Calculated properties

| formula | symmetry | theory | V/N [Å^3/atom] |
|---|---|---|---|
| MgS7Y4 | #8 | r2SCAN+rVV10 | 21.9 |